DFT (PBEsol) predicts that triclinic Ag2 Be1 Se3 Si1 Te1 in P1 has an incompressibility of 61 GPa. DFT (r2SCAN) predicts that orthorhombic P1 Pd6 S7 Y2 in I222 (mid pair) has a minimum P–P separation of 4.691 Å.